N on O's site in amorphous InGaZnO4, at an O site originally bonded to Ga at 1.85 Å, Zn at 2.05 Å, In at 2.16 Å, In at 2.55 Å, Fermi level at the conduction band minimum, against ½N2 and ½O2 by HSE (remark: a learned potential made the glass; not checked against measurements, and a related check on crystals missed; one site in one model) => formation energy (charge +1) 5.49 eV, formation energy (charge -1) 3.83 eV
o-HfO$_2$ (Pca2$_1$), Vac$_{\mathrm{O}}$–Ti$_{\mathrm{Hf}}$ pair, ground-state structure at each charge state q by HSE (remark: the supercell may bias an open shell's anisotropy; its two charges lie on unlike sites or axes; not checked against measurements) => transition level above the valence band top at a hydrostatic volume change of -1.5% (+1/-1) 4.230 eV, transition level above the valence band top at a hydrostatic volume change of +1.5% (+1/-1) 4.227 eV, transition level above the valence band top at -2% biaxial strain in the (001) plane (+1/-1) 4.176 eV, transition level above the valence band top at +2% biaxial strain in the (001) plane (+1/-1) 4.262 eV, transition level above the valence band top at -1% strain under uniaxial stress along [100] (+1/-1) 4.212 eV, transition level above the valence band top at +1% strain under uniaxial stress along [100] (+1/-1) 4.241 eV
bare Ru(0001), reaction Hf(NMe2)4 → Hf(NMe2)3* + NMe2* (Hf(NMe2)4 = tetrakis(dimethylamido)hafnium) at a full inhibitor layer of 1,2,4-triazole (bound by triazole → C2H3N3*; 3.8 per nm²), less one molecule per cell,, 1.57 nm² cell by rev-vdW-DF2//r²SCAN+rVV10 (remark: not checked against measurements; the inhibitors move aside, over an unknown barrier) => reaction energy (from the separated reactants to the adsorbed products) -1.48 eV
SOCl2 adsorbed on α-cristobalite SiO2(101) with 2.4 OSiMe3 and 2.4 OH per nm², coverage 0.61 per nm², reacted: CH3SOCl2 (with CH3 from the surface, on Si) by rev-vdW-DF2//r²SCAN+rVV10 (remark: not checked against measurements; one of several forms of this termination; other products may be lower) => reactive adsorption energy from the gas (negative if exothermic) -0.68 eV
SiCl$_4$ on mono-Cl-terminated Si(100)-(2×1), both dimer atoms carrying one Cl each, intact molecule, surface coverage 0.85 nm^-2 by r²SCAN+rVV10 => deformation energy of the surface 0.00 eV, deformation energy of the adsorbate 0.00 eV, interaction energy of the deformed adsorbate and surface -0.28 eV, nonlocal dispersion term of the adsorption energy -0.21 eV, zero-point energy change on adsorption 0.01 eV, highest harmonic wavenumber of the adsorbate 614 cm-1